When Sn substituting for Ni at the (011) twin boundary in MnP-type NiSi (one solute atom per 0.66 nm²) is calculated with DFT-r2SCAN (remark: not checked against measurements), the energy change on moving the solute from a substitutional site in bulk NiSi to the most stable segregation site is -0.93 eV.